First-principles data

Task: estimate the r²SCAN+rVV10 result for TiNbO4 (100) (I-4m2, No. 119) (5.9 Å film).
Answer: electron work function 3.45 eV

Task: estimate the PBEsol result for Ir3Pt (010) (Pmmn, No. 59) (7.7 Å film).
Answer: electron work function 5.71 eV

Q: What does AM05 give for TiWO4 (100) (I-4m2, No. 119) (5.8 Å film)?
A: The electron work function is 4.11 eV.

Task: estimate the PBEsol result for the (110) surface of VAu4 (I4/m) (13.6 Å film).
Answer: electron work function 5.00 eV

Q: What does rev-vdW-DF2 give for a sheet of YCl (R-3m) (2 layers)?
A: The electron work function is 4.97 eV.

Q: What does optB86b-vdW give for the (001) surface of HfZr2N3 (Immm) (19.3 Å film)?
A: The electron work function is 3.25 eV.

Task: estimate the PBEsol result for Sc2In3AlN6 (010) (C2/m, No. 12) (4.8 Å film) (remark: doubtful).
Answer: electron work function 3.76 eV

Task: estimate the PBEsol result for titanium monoselenide (010) (Pnma, No. 62) (3.4 Å film).
Answer: electron work function 4.05 eV

Q: What does r2SCAN give for Zr4C3N (11-20) (R-3m, No. 166) (8.3 Å film)?
A: The electron work function is 3.30 eV.

Task: estimate the optB88-vdW result for the (110) surface of IrCoCdSi (P4mm) (6.0 Å film).
Answer: electron work function 4.61 eV

Task: estimate the LDA result for Fe2CoAu (110) (Pmmm, No. 47) (4.3 Å film).
Answer: electron work function 5.16 eV

Task: estimate the PBEsol result for a (0001) film of RuIr (about 9 Å thick ({0001} on the underlying hexagonal axes)).
Answer: electron work function 5.53 eV

Q: What does PBE give for the (10-10) surface of ScHf5 (P-62m) (19.1 Å film)?
A: The electron work function is 2.75 eV.

Task: estimate the r2SCAN result for the (110) surface of TiNbRuAl2 (I4mm) (4.3 Å film).
Answer: electron work function 4.21 eV

Task: estimate the RPBE result for the (100) surface of NbMo2 (Fmmm) (6.3 Å film).
Answer: electron work function 3.01 eV

Q: What does r2SCAN give for a (110) slab of titanium dioxide (about 10 Å thick, with Se for the outermost O)?
A: The electron work function is 5.65 eV.

Task: estimate the PBE+D3(BJ) result for a 2D sheet of NbSSe (R3m, No. 160) (3 layers) (remark: doubtful).
Answer: electron work function 5.63 eV

Q: What does LDA give for a neutral Te-on-In antisite defect in a sheet of GeIn2Te4 (28-atom cell) (remark: doubtful)?
A: The electron work function is 4.99 eV.

Q: What does PBEsol give for Au3In (100) (Pmmn, No. 59) (9.4 Å film)?
A: The electron work function is 4.93 eV.

Task: estimate the PBEsol result for ordered Mo0.75W0.25Si2 (010) (Immm, No. 71) (7.9 Å film).
Answer: electron work function 4.48 eV

Q: What does rev-vdW-DF2 give for a sheet of Fe2AsI (P4mm) (2 layers) (remark: doubtful)?
A: The electron work function is 5.35 eV.

Q: What does PBE give for PdGa2Al2Ge (11-20) (R3m, No. 160) (4.3 Å film)?
A: The electron work function is 4.36 eV.

Task: estimate the PBEsol result for PtPdGeSi (100) (Pmn21, No. 31) (7.2 Å film).
Answer: electron work function 4.74 eV

Task: estimate the LDA result for a 2D sheet of TiFeCl6 (R3, No. 146) (1 layer).
Answer: electron work function 5.77 eV